Calculated properties

DFT (r2SCAN) gives Ba2PdGe2 (space group C2/m) a reflectance at 450 nm of 37 %, a reflectance at 550 nm of 39 %, a reflectance at 633 nm of 44 % and a reflectance at 650 nm of 44 %.
DFT (r2SCAN) predicts that Nb2Fe3Pt intermetallic (space group No. 194) has a reflectance at 450 nm of 56 %, a reflectance at 550 nm of 58 %, a reflectance at 633 nm of 62 % and a reflectance at 650 nm of 63 %.
DFT (r2SCAN) predicts that Y2Pd2B2CN (space group No. 99) has a reflectance at 450 nm of 36 %, a reflectance at 550 nm of 33 %, a reflectance at 633 nm of 33 % and a reflectance at 650 nm of 33 %.
DFT (r2SCAN) predicts that Ca2Pt3ZnGa4 intermetallic (space group No. 115) has a reflectance at 450 nm of 56 %, a reflectance at 550 nm of 67 %, a reflectance at 633 nm of 71 % and a reflectance at 650 nm of 72 %.
DFT (r2SCAN) predicts that IrPt2Cu intermetallic (space group No. 65) has a reflectance at 450 nm of 65 %, a reflectance at 550 nm of 71 %, a reflectance at 633 nm of 74 % and a reflectance at 650 nm of 75 %.
DFT (r2SCAN) gives FeAl5 (space group Pmma) a reflectance at 450 nm of 68 %, a reflectance at 550 nm of 62 %, a reflectance at 633 nm of 62 % and a reflectance at 650 nm of 62 %.
DFT (r2SCAN) predicts that MgAg6Ga4 intermetallic (space group No. 187) has a reflectance at 450 nm of 67 %, a reflectance at 550 nm of 63 %, a reflectance at 633 nm of 71 % and a reflectance at 650 nm of 74 %.
DFT (r2SCAN) gives the titanium tin nitride Ti3SnN2 (space group No. 194) a reflectance at 450 nm of 50 %, a reflectance at 550 nm of 61 %, a reflectance at 633 nm of 63 % and a reflectance at 650 nm of 63 %.
DFT (r2SCAN) predicts that NbPtAl (space group P63/mmc) has a reflectance at 450 nm of 57 %, a reflectance at 550 nm of 62 %, a reflectance at 633 nm of 63 % and a reflectance at 650 nm of 63 %.
DFT (r2SCAN) predicts that BaZn2Sn2 intermetallic (space group No. 139) has a reflectance at 450 nm of 55 %, a reflectance at 550 nm of 57 %, a reflectance at 633 nm of 58 % and a reflectance at 650 nm of 59 %.
DFT (r2SCAN) predicts that the tantalum nickel germanide TaNi15Ge4 (space group No. 123) has a reflectance at 450 nm of 55 %, a reflectance at 550 nm of 62 %, a reflectance at 633 nm of 67 % and a reflectance at 650 nm of 68 %.
DFT (r2SCAN) predicts that La3In5 intermetallic (space group No. 63) has a reflectance at 450 nm of 49 %, a reflectance at 550 nm of 52 %, a reflectance at 633 nm of 54 % and a reflectance at 650 nm of 55 %.
DFT (r2SCAN) gives Mg4In7Ga intermetallic (space group No. 2) a reflectance at 450 nm of 89 %, a reflectance at 550 nm of 88 %, a reflectance at 633 nm of 88 % and a reflectance at 650 nm of 88 %.
DFT (r2SCAN) predicts that NbCuIn2 intermetallic (space group No. 123) has a reflectance at 450 nm of 46 %, a reflectance at 550 nm of 45 %, a reflectance at 633 nm of 45 % and a reflectance at 650 nm of 46 %.
DFT (r2SCAN) gives SrAu11Zn intermetallic (space group No. 12) a reflectance at 450 nm of 49 %, a reflectance at 550 nm of 64 %, a reflectance at 633 nm of 73 % and a reflectance at 650 nm of 74 %.
DFT (r2SCAN) gives YMg3Rh8 intermetallic (space group No. 160) a reflectance at 450 nm of 65 %, a reflectance at 550 nm of 71 %, a reflectance at 633 nm of 72 % and a reflectance at 650 nm of 73 %.